First-principles data

With Boltzmann equation in r2SCAN, we obtain for Ca₂O₃Sr (P3̄m1, No. 164) (temperature: 500) an average lattice thermal conductivity at 500 K from the Boltzmann transport equation with r2SCAN of 5.21 W m⁻¹ K⁻¹, a smallest principal value of the lattice thermal conductivity tensor at 500 K from the Boltzmann transport equation with r²SCAN of 4.76 W m⁻¹ K⁻¹, a lattice thermal conductivity anisotropy ratio κ_max/κ_min at 500 K (BTE, r2SCAN) of 1.14, a mean fractional phonon linewidth at T = 500 K from r²SCAN Boltzmann transport calculations of 4.17 % and a r2SCAN BTE coherent share of κ_lat at 500 K of 6.45 %.
With Boltzmann equation in r2SCAN+rVV10, we obtain for Ba₄OSb₂ (I4mm, No. 107) (temperature: 500) an average lattice thermal conductivity at 500 K from the Boltzmann transport equation with r2SCAN of 0.80 W m⁻¹ K⁻¹, a smallest principal value of the lattice thermal conductivity tensor at 500 K from the Boltzmann transport equation with r²SCAN of 0.66 W m⁻¹ K⁻¹, a lattice thermal conductivity anisotropy ratio κ_max/κ_min at 500 K (BTE, r2SCAN) of 1.33, a mean fractional phonon linewidth at T = 500 K from r²SCAN Boltzmann transport calculations of 6.90 % and a r2SCAN BTE coherent share of κ_lat at 500 K of 16.62 %.
Calculations on thortveitite-type In₂O₇Si₂ (temperature: 500) with Boltzmann equation in r2SCAN yield an average lattice thermal conductivity at 500 K from the Boltzmann transport equation with r2SCAN of 5.29 W m⁻¹ K⁻¹, a smallest principal value of the lattice thermal conductivity tensor at 500 K from the Boltzmann transport equation with r²SCAN of 4.63 W m⁻¹ K⁻¹, a lattice thermal conductivity anisotropy ratio κ_max/κ_min at 500 K (BTE, r2SCAN) of 1.29, a mean fractional phonon linewidth at T = 500 K from r²SCAN Boltzmann transport calculations of 3.06 % and a r2SCAN BTE coherent share of κ_lat at 500 K of 7.88 %.
With Boltzmann equation in r2SCAN, we obtain for C₃Hf₄Pd (P6₃/mmc, No. 194) (temperature: 500) (remark: without scattering by electrons; metallic, and in good metals electrons carry most of the heat; the lattice part leaves out scattering by electrons, so may be too high) an average lattice thermal conductivity at 500 K from the Boltzmann transport equation with r2SCAN of 4.27 W m⁻¹ K⁻¹, a smallest principal value of the lattice thermal conductivity tensor at 500 K from the Boltzmann transport equation with r²SCAN of 2.07 W m⁻¹ K⁻¹ and a lattice thermal conductivity anisotropy ratio κ_max/κ_min at 500 K (BTE, r2SCAN) of 2.60.